Computed values

sulphur dioxide (space group P4₁2₁2, tetragonal) by GGA-PBEsol -> highest zone-centre vibration of the computed cell 1233 cm⁻¹
FeSbO4 (space group Cmmm), +1.2% uniaxial strain along [010] by GGA-PBEsol -> highest zone-centre vibration of the computed cell 685.5 cm⁻¹, largest spin moment on one atom 3.696 μB, energy relative to the unstrained cell 1.062 meV/atom, uniaxial stress, positive in tension 2.477 GPa
CaSnO2 (space group Pmma) by LDA -> highest zone-centre vibration of the computed cell 431.6 cm⁻¹
MnSe (space group I-4m2), -3.6% biaxial strain in the (110) plane by GGA-PBE -> highest zone-centre vibration of the computed cell 224.2 cm⁻¹, largest spin moment on one atom 4.086 μB, energy relative to the unstrained cell 7.996 meV/atom, mean in-plane stress, positive in tension -1.472 GPa
InBPAs (space group Ima2, orthorhombic) by LDA -> highest zone-centre vibration of the computed cell 614.1 cm⁻¹, energy relative to the Pm order -0.444 meV/atom
VTiHfN₃ (space group C2/m, monoclinic) by PET-OMat-S (machine-learned potential) -> highest zone-centre vibration of the computed cell 712.2 cm⁻¹, energy relative to the Imm2 order -0.054 meV/atom
ScTaAl2 (space group Pmn21) by PET-OMat-S (machine-learned potential) -> highest zone-centre vibration of the computed cell 401.9 cm⁻¹
indium (space group P6/mmm, hexagonal) by PET-OMAD-S (machine-learned potential) -> highest zone-centre vibration of the computed cell 121.9 cm⁻¹
MnMgTe₂ (space group P4̄m2, tetragonal), uniaxial [001] strain of +2.4% by MACE-MPA-0+D3(BJ) (machine-learned potential) -> highest zone-centre vibration of the computed cell 254.9 cm⁻¹, energy relative to the unstrained cell 1.106 meV/atom, uniaxial stress, positive in tension 0.494 GPa
Ti₂Pt (space group Immm, orthorhombic) by PET-MAD-S 1.6 (machine-learned potential) -> highest zone-centre vibration of the computed cell 305.7 cm⁻¹
rocksalt magnesia by LDA -> highest zone-centre vibration of the computed cell 580.0 cm⁻¹
ZrWS₄ (space group C2, monoclinic) by MACE-MPA-0 (machine-learned potential) -> highest zone-centre vibration of the computed cell 464.3 cm⁻¹, energy relative to the I-4 order -19.73 meV/atom
NiFeO₂ (space group P2/m, monoclinic) by PET-OMat-S (machine-learned potential) (remark: doubtful) -> highest zone-centre vibration of the computed cell 508.1 cm⁻¹
CdO, sheet, -1.2% biaxial strain in its plane by SevenNet-l3i5 (machine-learned potential) -> highest zone-centre vibration of the computed cell 474.2 cm⁻¹, energy relative to the unstrained cell 2.589 meV/atom, mean in-plane stress, positive in tension -0.716 N/m
rhombohedral potassium niobium oxide (space group R3m, rhombohedral) by GGA-PBE -> highest zone-centre vibration of the computed cell 862.2 cm⁻¹
NbHfEuKO₆ (space group P4/nmm, tetragonal) by SevenNet-0 (machine-learned potential) -> highest zone-centre vibration of the computed cell 845.0 cm⁻¹, energy relative to the F-43m order 11.60 meV/atom
NbTaTiN₃ (space group C2/c, monoclinic) by PET-MAD-S 1.6 (machine-learned potential) -> highest zone-centre vibration of the computed cell 583.7 cm⁻¹, energy relative to the Imm2 order -2.767 meV/atom
simple cubic tin by LDA -> highest zone-centre vibration of the computed cell 121.3 cm⁻¹
α-gallium trifluoride, keeping the AlF₃ lattice by GGA-PBEsol -> highest zone-centre vibration of the computed cell 689.8 cm⁻¹
NbAgS₃ (space group R3, rhombohedral), R3 configuration, 50% heteroatomic pairs by MACE-MPA-0 (machine-learned potential) -> highest zone-centre vibration of the computed cell 396.2 cm⁻¹, energy relative to the R3c order -50.68 meV/atom
MnSn₂O₄ (space group Fmmm, orthorhombic) by CHGNet 0.3.0 (machine-learned potential) (remark: doubtful: it relaxed to a cell whose proportions differ from the given one's by over 8%) -> highest zone-centre vibration of the computed cell 616.1 cm⁻¹
PtNiCo₂Ge₂Si₂ (space group I4mm, tetragonal) by MACE-MPA-0 (machine-learned potential) -> highest zone-centre vibration of the computed cell 287.5 cm⁻¹
nickel(II) chloride (space group C2/m, monoclinic) by rVV10 (remark: not the ground state) -> highest zone-centre vibration of the computed cell 259.7 cm⁻¹, largest spin moment on one atom 1.480 μB [experiment: NiCl2 (CdCl2 type, R-3m): ordered moment 2.11 μB (for Ni)]
TiZrSr₂O₆ (space group P4/mcc, tetragonal) by MACE-MPA-0 (machine-learned potential) -> highest zone-centre vibration of the computed cell 826.8 cm⁻¹, energy relative to the I4/m order 12.23 meV/atom
GaSr₂SbO₆ (space group P4/mcc, tetragonal) by MACE-MPA-0 (machine-learned potential) -> highest zone-centre vibration of the computed cell 780.8 cm⁻¹, energy relative to the I4/m order 31.38 meV/atom
HfZrSr₂O₆ (space group P4/mbm, tetragonal) by MACE-MPA-0 (machine-learned potential) -> highest zone-centre vibration of the computed cell 775.4 cm⁻¹, energy relative to the I4/m order 0.308 meV/atom
scandia (space group C2/m, monoclinic), keeping the In₂O₃ lattice by MACE-MPA-0 (machine-learned potential) -> highest zone-centre vibration of the computed cell 557.8 cm⁻¹
Sr6SnGeO2 (space group Pmma), Pmma order with 67% unlike pairs by SevenNet-l3i5 (machine-learned potential) -> highest zone-centre vibration of the computed cell 269.2 cm⁻¹, energy relative to the Imm2 order 0.873 meV/atom
ordered Na₀.₅Li₀.₅Se (space group P3m1, trigonal) by PET-OMAD-S+D3(BJ) (machine-learned potential) -> highest zone-centre vibration of the computed cell 275.4 cm⁻¹, energy relative to the P63/mmc order 1.755 meV/atom
InAuTe₂ (space group I4/mcm, tetragonal) by PET-MAD-S 1.6 (machine-learned potential) (remark: doubtful: it relaxed to a cell whose proportions differ from the given one's by over 8%) -> highest zone-centre vibration of the computed cell 192.1 cm⁻¹
VCrCN (space group Cm, monoclinic) by MACE-MPA-0 (machine-learned potential) (remark: not the ground state) -> highest zone-centre vibration of the computed cell 614.1 cm⁻¹
In₄P₂AsSb (space group C2, monoclinic) by GFN1-xTB (tight binding) -> highest zone-centre vibration of the computed cell 335.4 cm⁻¹, energy relative to the Pmm2 order -8.215 meV/atom